First-principles data

LAK gives a neutral hafnium-on-ruthenium antisite defect in AlCrHfRu (space group F$\bar{4}$3m) (32-atom cell, from the pure elements) (remark: doubtful: it includes the strain energy of another functional's geometry) a formation energy of 3.73 eV.
r2SCAN+SOC predicts that BaNPd (space group P4$_{2}$/mmc) has a density of states within about 0.4 eV of the Fermi level of 0.426 states/eV per atom.
DFT (PBEsol) gives AgInTiZn (space group P4mm) a formation energy of -0.14 eV per atom.
DFT (r2SCAN) gives an antimony-for-selenium substitution (site 2 of 2) in ordered HgS$_{0.75}$Se$_{0.25}$ (space group P3m1) (1 in 6) a substitution energy of 1.40 eV.
HSEsol predicts that a (110)-oriented GePb$_{4}$Te$_{5}$ surface (space group I4) (7.1 Å film) has a calculated smallest direct gap of 1.714 eV.
DFT (r2SCAN) predicts that a (100)-oriented film of Al$_{6}$Co$_{2}$Ni$_{3}$Pt (about 12 Å thick ({102} on the underlying tetragonal axes), with Cu for the outermost Co) has a calculated band gap of 0.00 eV.
mBEEF predicts that WRhNi2 (space group P4/mmm) has a density of states within about 0.4 eV of the Fermi level of 1.025 states/eV per atom.
DFT (PBEsol) gives a copper-for-iron substitution (site 2 of 4) in AlFe$_{8}$Nb$_{2}$Ta (space group P3m1) (1 in 24) a substitution energy of 0.64 eV.
DFT (PBEsol) gives a (010)-oriented Ag$_{2}$Se$_{3}$Si surface (space group P2$_{1}$/c) (6.9 Å film) an electron affinity of 3.96 eV.
DFT (PBEsol) gives H$_{6}$LiMnRbTl (space group P3m1) a calculated band gap of 0.00 eV.
SevenNet-l3i5 (machine-learned potential) gives a rhodium-for-iridium substitution in InIrY$_{4}$ (space group F$\bar{4}$3m) (1 in 4) a substitution energy of 0.15 eV.
optB88-vdW gives a (101)-oriented GaGeNb$_{4}$ surface (space group P4/mcc) (10.0 Å film) a work function of 4.19 eV.
DFT (PBEsol) gives a (001)-oriented Gd2S3-type O$_{3}$Y$_{2}$ surface (space group Pnma) (6.4 Å film) an ionization potential of 7.31 eV.
rVV10 predicts that a vanadium-for-platinum substitution in 1T-PtSe$_{2}$ (space group P$\bar{3}$m1) (1 in 9) has a substitution energy of -0.21 eV.
hybrid DFT (HSE06) predicts that Br$_{4}$Cs$_{2}$F$_{2}$Ru (space group I4/mmm) has a largest spin moment on one atom of 1.704 μB.
DFT (r2SCAN) predicts that a (010)-oriented film of O$_{4}$TaTi (about 11 Å thick (on the ordered crystal's own axes), with Se for the outermost O) has a net magnetic moment of 0.17 μB per atom.
r2SCAN+D4 predicts that AuNa$_{2}$Rb$_{3}$Sb$_{2}$ (space group R$\bar{3}$m) has a mean electron effective mass of 0.21 electron masses.
r2SCAN+D3(BJ)-ATM predicts that S substituting for P in Ba2MgP2 (space group Ibam) (1 in 12) has a substitution energy of -1.09 eV.
hybrid DFT (HSE06) predicts that a tin-for-platinum substitution in L12 CrPt$_{3}$ (1 in 24) has a density of states within about 0.4 eV of the Fermi level of 0.562 states/eV per atom, a spin polarisation near the Fermi level of 31.32 % and a largest spin moment on one atom of 3.391 μB.
DFT (PBEsol) gives a (10$\bar{1}$0)-oriented FePt$_{5}$ surface (space group P$\bar{6}$2m) (4.1 Å film) a surface energy of 2.43 J/m².
DFT (PBEsol) predicts that the (100) surface of ScAgSe2 (space group P212121) (4.0 Å film) has a surface energy of 0.27 J/m².
DFT (PBEsol) gives a niobium-for-silicon substitution (site 2 of 2) in y-O$_{7}$Si$_{2}$Y$_{2}$ (1 in 8) a net spin moment of the cell of 1 μB and a largest spin moment on one atom of 0.306 μB.
DFT (PBEsol) gives the neutral aluminum vacancy in AlGaN$_{3}$Sc (space group P6$_{3}$mc) (36-atom cell, from the pure elements) a formation energy of 7.64 eV.
PET-OMAD-S (machine-learned potential) predicts that ordered Li$_{2}$BaAs$_{0.5}$P$_{1.5}$ (space group Amm2) has a shear modulus (Hill average) of 39.40 GPa, a Young's modulus (Hill average) of 90.30 GPa, a highest zone-centre vibration of the computed cell of 393.2 cm⁻¹, an energy of mixing from Li2BaAs2 and Li2BaP2 in the I4/mmm structure of 4.248 meV/atom, a Poisson's ratio (Hill average) of 0.146 and a longitudinal speed of sound in a polycrystal of 4.917 km/s.